Simulation summary

## wurtzite GaN, Mo substitutional on Ga, charge +1, 2 unpaired electrons
HSE06 (partly with r2SCAN force constants) + T-matrix results
remark: not checked against measurements; the defect's scattering is probably a little low; a charged defect's resonance can depend on the cell's size; leaves out scattering by the defect's spin or reorientation; from a small supercell, whose images affect the defect strongly
lowest resonant phonon-scattering frequency (sharp or broad, from the scattering phase shifts): 3.3 THz

## amorphous oxide of In and Zn in the atomic ratio 1:3, O atom (of a hydroxyl; neighbours Zn at 2.09 Å (which has 4 O), In at 2.19 Å (6 O), In at 2.34 Å (6 O); H at 0.986 Å; 0.99 Å from the defect) at interstitial H (charge +1; as a hydroxyl; nearest metals Zn at 2.4 Å, Zn at 2.4 Å, Zn at 2.6 Å, In at 2.6 Å and In at 2.9 Å)
DFT-r2SCAN results
remark: not checked against measurements; a learned potential made the glass; without the cell's charged background, about 0.2 eV higher per unit of positive charge; with the core hole its sign may differ
initial-state O 1s binding-energy shift (relative to its element's mean in the defect-free film): 1.20 eV
initial-state O 1s binding-energy shift (relative to the same atom without the defect): 1.16 eV

## bilayer of MoSiGeN4 (N-Si-N-Mo-N-Ge-N from the bottom) midway between AbBcBbA BaAcAaB and AbBcBbA CbBaBbC stacking, sites lettered from the bottom, anions in capitals
r2SCAN+rVV10 results
remark: not checked against measurements
energy relative to AbBcBbA BaAcAaB stacking: 37.22 meV per unit cell
interlayer spacing between the facing atomic planes: 3.023 Å
electrostatic potential step (vacuum above minus below): -1061.7 mV

## amorphous Ga-Zn oxide (Ga:Zn = 1:5), Ga atom (bonded to 4 O; 3.32 Å from the defect) at an O vacancy holding one H (charge -1; as H on metal; the missing O was bonded to 2 Ga and 1 Zn; nearest metals Ga at 1.6 Å, Zn at 2.0 Å, Ga at 2.9 Å, Zn at 3.0 Å and Zn at 3.3 Å)
LAK on r2SCAN geometries results
remark: such values missed their lab check; a learned potential made the glass; metals trap two of the electrons, and in HSE06 such forms are almost never as stable as charge +1
quadrupole coupling C_Q of ⁷¹Ga: -19.1 MHz

## O vacancy with added H near the interface of orthorhombic Hf0.5Zr0.5O2(100) on amorphous Al2O3, 0.0 Å into the amorphous Al2O3 from interface 1
TASK results
remark: one site in one model; the passivant doesn't stay bonded at the defect; its depth differs with its charge; the same calculation in HSE06 missed its lab check
transition level above valence band of orthorhombic Hf0.5Zr0.5O2 (+3/+1): 2.74 eV

## monoclinic HfO2, Ta–Zr complex (Ta_Hf–Zr_Hf), charge 0, spin 1/2, about C1 symmetry, nucleus: O with 1 Ta at 2.15 Å, 1 Zr at 2.18 Å and 2 Hf at 2.21 to 2.27 Å, 2.15 Å from the atom with the most spin
DD-PBE0 on HSE06 geometries results
isotropic ¹⁷O hyperfine coupling a: 1.45 MHz
axial ¹⁷O hyperfine coupling b (A∥ = a + 2b): -4.48 MHz
quadrupole coupling eQVzz/h of ¹⁷O: -1.19 MHz
net spin on the atom (in its Voronoi cell): 0.046 electrons

## •N≡Ga3 dangling bond with an added F, near the interface of SiO2 on polar-face Al0.25Ga0.75N, 1.1 Å into the Al0.25Ga0.75N from interface 2, the N face, (000-1), of Al0.25Ga0.75N against SiO2
HISS results
remark: one site in one model; a lower structure may be missing; the passivant doesn't stay bonded at the defect; the defect moves or rebonds away from this site; the same calculation in HSE06 missed its lab check
transition level above valence band of Al0.25Ga0.75N (0/-1): 2.78 eV
transition level above valence band of Al0.25Ga0.75N (-1/-2): 3.00 eV

## C-type Y2O3, Al–Si complex (Al_Y–Si_Y), charge +1, C1 symmetry, local vibrational mode: the highest of 5, mainly a stretch of O-Si
RPBE at r2SCAN's lattice results
remark: its lab check passed, but had no case like this
harmonic wavenumber: 806 cm-1